With r²SCAN+rVV10, we obtain for Sb2SiS5 (P1, #1) a total magnetic moment per atom of 0.00 μ_B/atom.
Calculations on RuAu2O6 (P2_1/m, #11) with r²SCAN yield a total magnetic moment per atom of 0.00 μ_B/atom.